First-principles data

silanol-terminated SiO2(101) in the α-cristobalite structure, α_OH = 4.9 OH/nm² (single silanols only), reaction O-ZrCl3* + H2O + H2O → O-ZrCl2(OH)* + HCl + H2O (co-reactant's ligand exchange; following O-H* + ZrCl4 → O-ZrCl3* + HCl; the grafted Zr is bonded to one O and one OH of the surface), 1.63 nm² surface cell
functional: RPBE//r2SCAN+rVV10
remark: r2SCAN+rVV10 missed its lab check on barriers
barrier height referenced to the adsorbed state: 0.93 eV
apparent activation energy (TS relative to the separated reactants): 0.08 eV
ΔE‡_rev (adsorbed products): 0.25 eV
overall barrier height, largest energy difference between any state and a later, higher one, counting desorption: 1.10 eV

otherwise H-covered Si(110), reaction Ge2H6(g) → Ge2H5* + H* (dissociative adsorption) at two top atoms that surface each other across a trough (bare Si and bare Si), 1.25 nm² cell
functional: rev-vdW-DF2//r2SCAN+rVV10
remark: r2SCAN+rVV10 missed its lab check on barriers; a barrierless path may exist
barrier height referenced to the adsorbed state: 0.04 eV
apparent activation energy (TS relative to the separated reactants): -0.46 eV
reverse reaction barrier: 2.17 eV
maximum uphill energy along the reaction pathway, from any state to any later one: 0.04 eV